{"formula": "wurtzite GaN co-doped with Ca (33.3% of cation sites) and Nb (16.7% of cation sites)", "case": "stress-free, Ga24Ca16Nb8N48 SQS supercell, one configuration", "xc": "DFT (LDA)", "remark": "not checked against measurements", "lattice constant c [angstrom]": 5.212}